formula & case & functional & remark & ε_∞,⊥ & ε∞ (E ∥ c) \\
\hline
(Ca, Ta)-codoped w-AlN with Ca on 8.33% and Ta on 4.17% of cation sites & fully relaxed, single Al42Ca4Ta2N48 SQS & r²SCAN+rVV10 & this method missed its lab check & 4.50 & 4.70 \\
(Ca, Zr)-codoped w-GaN with Ca on 12.5% and Zr on 12.5% of cation sites & fully relaxed, single Ga36Ca6Zr6N48 SQS & LDA & the same calculation in r2SCAN+rVV10 missed its lab check & 6.28 & 6.47 \\
wurtzite-type Al0.67Sc0.33N with boron substituted on 8.33% of the cation sites & (0001) film, in-plane biaxial strain -1%, a single quasi-random Al28Sc16B4N48 configuration & GGA-PBEsol & the same calculation in r2SCAN+rVV10 missed its lab check & 5.57 & 5.86 \\
wurtzite Al0.67Sc0.33N doped with O (6.25% of anion sites), charge-compensated by cation vacancies (2.08% of cation sites) & fully relaxed, single Al31Sc16N45O3 SQS & r²SCAN & the same calculation in r2SCAN+rVV10 missed its lab check & 4.82 & 5.00 \\
wurtzite-type ZnO with beryllium substituted on 8.33% of the cation sites & (0001) film, in-plane biaxial strain 0%, a single quasi-random Zn44Be4O48 configuration & r²SCAN & the same calculation in r2SCAN+rVV10 missed its lab check & 4.14 & 4.21 \\
wurtzite AlN with B on 8.33% of the cation sites & (0001) film at -3% biaxial strain, one quasi-random Al44B4N48 cell & r²SCAN+rVV10 & this method missed its lab check & 4.19 & 4.48 \\
wurtzite-type GaN with scandium substituted on 4.17% of the cation sites & fully relaxed, single Ga46Sc2N48 SQS & LDA & the same calculation in r2SCAN+rVV10 missed its lab check & 5.72 & 5.89 \\
(Mg, Zr)-codoped w-AlN with Mg on 16.7% and Zr on 16.7% of cation sites & fully relaxed, single Al32Mg8Zr8N48 SQS & HSE & the same calculation in r2SCAN+rVV10 missed its lab check & 4.73 & 4.93 \\
wurtzite-type AlN with erbium substituted on 41.7% of the cation sites & fully relaxed, single Al28Er20N48 SQS & HSE & the same calculation in r2SCAN+rVV10 missed its lab check & 5.03 & 5.17 \\
wurtzite GaN with Dy on 16.7% of the cation sites & stress-free, one quasi-random Ga40Dy8N48 cell & r²SCAN+rVV10 & this method missed its lab check & 5.80 & 5.91 \\
(Mg, Hf)-codoped w-GaN with Mg on 12.5% and Hf on 12.5% of cation sites & fully relaxed, single Ga36Mg6Hf6N48 SQS & LDA & the same calculation in r2SCAN+rVV10 missed its lab check & 5.89 & 6.17 \\
wurtzite-type Al0.75Sc0.25N with lanthanum substituted on 8.33% of the cation sites & fully relaxed, single Al32Sc12La4N48 SQS & r²SCAN+rVV10 & this method missed its lab check & 5.28 & 5.42 \\
wurtzite-type GaN with scandium substituted on 58.3% of the cation sites & fully relaxed, single Sc28Ga20N48 SQS & GGA-PBEsol & the same calculation in r2SCAN+rVV10 missed its lab check & 6.64 & 7.10 \\
(Mg, Mo)-codoped w-GaN with Mg on 12.5% and Mo on 4.17% of cation sites & fully relaxed, single Ga40Mg6Mo2N48 SQS & LDA & the same calculation in r2SCAN+rVV10 missed its lab check & 6.21 & 6.58 \\
(Ca, Si)-codoped w-AlN with Ca on 25% and Si on 25% of cation sites & fully relaxed, single Al24Ca12Si12N48 SQS & r²SCAN & the same calculation in r2SCAN+rVV10 missed its lab check & 4.59 & 4.64 \\
(Mg, Mo)-codoped w-AlN with Mg on 6.25% and Mo on 2.08% of cation sites & fully relaxed, single Al44Mg3MoN48 SQS & LDA & the same calculation in r2SCAN+rVV10 missed its lab check & 4.74 & 5.10 \\
(In, Gd)-codoped w-AlN with In on 4.17% and Gd on 4.17% of cation sites & fully relaxed, single Al44In2Gd2N48 SQS & GGA-PBEsol & the same calculation in r2SCAN+rVV10 missed its lab check & 4.85 & 5.05 \\
wurtzite GaN with Er on 41.7% of the cation sites & stress-free, one quasi-random Ga28Er20N48 cell & r²SCAN & the same calculation in r2SCAN+rVV10 missed its lab check & 6.00 & 6.08 \\
(Li, P)-codoped w-AlN with Li on 8.33% and P on 8.33% of cation sites & fully relaxed, single Al40Li4P4N48 SQS & LDA & the same calculation in r2SCAN+rVV10 missed its lab check & 4.60 & 4.88 \\
wurtzite AlN with compensating vacancies on 2.08% of the cation sites and compensating vacancies on 2.08% of the N sites & stress-free, Al47N47 cell & r²SCAN+rVV10 & this method missed its lab check & 4.28 & 4.41 \\
wurtzite-type AlN with lanthanum substituted on 16.7% of the cation sites & (0001) film, in-plane biaxial strain +2%, a single quasi-random Al40La8N48 configuration & r²SCAN & the same calculation in r2SCAN+rVV10 missed its lab check & 5.13 & 5.20 \\
(Ca, Ti)-codoped w-AlN with Ca on 8.33% and Ti on 8.33% of cation sites & (0001) film, in-plane biaxial strain -1%, a single quasi-random Al40Ca4Ti4N48 configuration & GGA-PBEsol & the same calculation in r2SCAN+rVV10 missed its lab check & 5.13 & 5.47 \\
wurtzite AlN with Ca on 8.33% of the cation sites and Ge on 8.33% of the cation sites & stress-free, one quasi-random Al40Ca4Ge4N48 cell & GGA-PBEsol & the same calculation in r2SCAN+rVV10 missed its lab check & 4.85 & 5.05 \\
wurtzite Al0.75Sc0.25N doped with O (6.25% of anion sites), charge-compensated by cation vacancies (2.08% of cation sites) & (0001) film, in-plane biaxial strain +1%, a single quasi-random Al35Sc12N45O3 configuration & r²SCAN & the same calculation in r2SCAN+rVV10 missed its lab check & 4.66 & 4.82 \\